Computed values

* Bi2 I2 S1 Se1 (Pm, #6): rVV10 average volume per atom 35.6 Å³/atom
* scheelite-type LuVO4 (I41/a), Ti substituting for Lu, 1 in 4: r2SCAN cell spin magnetic moment 1 Bohr magnetons, largest local spin magnetic moment μ_spin 0.715 Bohr magnetons
* Ga3 Hf3 Sb3 Ti7 (P-62m, #189), neutral antimony on the hafnium site, cell size N_atoms = 32: PBEsol electronic density of states near the Fermi level (within about 0.4 eV) 0.817 states/eV per atom
* ZnIn2SnO6 (R3), neutral Sn interstitial, 40-atom cell, from the pure elements: HSE06 (remark: doubtful: it includes the strain energy of another functional's geometry) ΔE_f 6.56 eV
* Zr2Ru3NiSi2Ge (Amm2): WC electronic density of states near the Fermi level (within about 0.4 eV) 0.624 states/eV per atom
* Br1 N3 Pb1 (P21/m, #11): HSE06 hole conductivity effective mass (directional harmonic mean) 1.303 mₑ
* (100)-oriented Cu2 Mn1 Ni1 surface (I4/mmm, #139), 5.3 Å thick film: PBEsol+DMFT largest long-lived d-shell local moment in the paramagnetic state 3.886 Bohr magnetons, largest equal-time local magnetic moment of any d shell 3.964 Bohr magnetons
* (0001)-oriented Ba1 Mg3 surface (P63/mmc, #194), 5.4 Å thick film: PBEsol surface energy σ 0.51 J/m²
* LiTaCoAl (F-43m), neutral Ta vacancy, 32-atom cell, from the pure elements: vdW-DF2 (remark: doubtful) ΔE_f 1.50 eV
* Fe3ZnC (Pm-3m), neutral C vacancy, 35-atom cell: r2SCAN average nearest-neighbor outward relaxation at the defect site -0.148 Å, largest displacement magnitude among host-lattice atoms 0.151 Å
* (100)-oriented Ba1 Cu1 Ir1 surface (C2/m, #12), 10.6 Å thick film: HSE06 theoretical energy gap 0.00 eV
* Ru9Ir (P-6m2): MACE-MPA-0 (machine-learned potential) isotropic shear modulus μ (Hill approximation) 213.3 GPa, modulus of elasticity (Hill average) 534.9 GPa, elastic modulus C11 688.1 GPa, elastic modulus C12 213.0 GPa, elastic modulus C13 204.1 GPa, elastic modulus C33 640.5 GPa
* La1 Pd1 Rh1 Si2 (I-4m2, #119): PBEsol lowest q = 0 optical phonon frequency ν_opt (minus sign if imaginary) 124.8 cm^-1
* (100)-oriented Al2 La1 Pt1 Rh1 surface (P4/nmm, #129), 4.3 Å thick film: PBEsol+DMFT largest long-lived d-shell local moment in the paramagnetic state 0.020 Bohr magnetons, largest equal-time local magnetic moment of any d shell 1.161 Bohr magnetons, quasiparticle mass enhancement 1.010
* PtCuZn3 (C2/c), (001) surface, 4.3 Å film: HSE06 theoretical energy gap 0.00 eV
* Mo2 Ru1 Se4 (P-1, #2), substitutional tellurium on the selenium site (site 4 of 4), 1 of 16 replaced: PBEsol energy of substitution 0.64 eV
* Li8 O6 Pt1 (R-3, #148), substitutional manganese on the lithium site (12-fold site), with 6.25% manganese: HSE06 unit-cell edge length a 5.321 Å, cell length c 15.21 Å, mean distance between the dopant and its 12 nearest neighbours 2.433 Å, relative variation of the volume per atom 5.341 %
* Cs2GeP2 (Ibam), neutral P vacancy, 30-atom cell: PBEsol cell spin magnetic moment 1 Bohr magnetons, largest local spin magnetic moment μ_spin 0.127 Bohr magnetons
* Ca4AuZn (P4/mmm): r²SCAN+D3(BJ)-ATM formation energy -0.38 eV per atom
* Cd3ZnSe3Te (Cm), (010) surface, 4.3 Å film: r²SCAN+rVV10 CBM depth below vacuum 3.45 eV
* V3 W1 Zr2 (R-3m, #166), neutral zirconium-site vacancy, 24-atom host supercell, chemical potentials taken from the elemental phases: PBEsol ΔE_f 4.96 eV
* Ga2 Mg1 (Fd-3m, #227), neutral magnesium-site vacancy, 48-atom cell, Ga-rich growth conditions: LDA (remark: doubtful: it includes the strain energy of another functional's geometry) ΔE_f 0.61 eV
* (001)-oriented Ni7 Zr2 surface (C2/m, #12), 17.9 Å thick film: SOGGA electronic density of states near the Fermi level (within about 0.2 eV) 1.036 states/eV per atom
* (010)-oriented Pd5 Se1 surface (C2/m, #12), 4.3 Å thick film: HISS theoretical energy gap 0.00 eV
* K2 Li2 Se4 Ti1 (C222, #21): r²SCANh absorption edge at α = 10 μm⁻¹ 3.392 eV, reflectivity at 589 nm 14.71 %, real refractive index (589 nm) 2.244, imaginary refractive index (589 nm) 0.000, real refractive index (193 nm) 1.915, imaginary refractive index (193 nm) 1.008
* Mn1 Rh3 Ti4 (P4/mmm, #123), substitutional ruthenium on the rhodium site (next to 1 Mn, 5 Rh and 8 Ti), 1 of 12 replaced: r2SCAN (remark: doubtful: the cells may differ in a second way, such as a distortion that only some of them made, so their differences needn't come from the stated change) electronic density of states near the Fermi level (within about 0.4 eV) 0.854 states/eV per atom
* Ca6 Mg2 N1 (Fm-3m, #225), neutral calcium interstitial, 36-atom host supercell, chemical potentials taken from the elemental phases: rev-vdW-DF2 (remark: doubtful: it includes the strain energy of another functional's geometry) ΔE_f 2.23 eV
* Nb5 Ta2 (C2/m, #12), neutral tantalum-site vacancy, 28-atom cell, Nb-rich growth conditions: HSE06 (remark: doubtful: it includes the strain energy of another functional's geometry) ΔE_f 3.33 eV
* S3 Se1 W2 (Pc, #7): vdW-DF3-opt2 theoretical energy gap 1.06 eV
* Nb1 Pt8 (I4/mmm, #139), neutral platinum-site vacancy (next to 1 Nb and 11 Pt), cell size N_atoms = 27: MVS electronic density of states near the Fermi level (within about 0.4 eV) 0.718 states/eV per atom
* Sc1 Ti3 (Pmmn, #59), neutral scandium on the titanium site (site 1 of 2), 32-atom cell, Ti-rich growth conditions: HSE06 (remark: doubtful: it includes the strain energy of another functional's geometry) ΔE_f 0.01 eV
* NbSeSI2 (P-1): r²SCAN+D3(BJ) average volume per atom 29.6 Å³/atom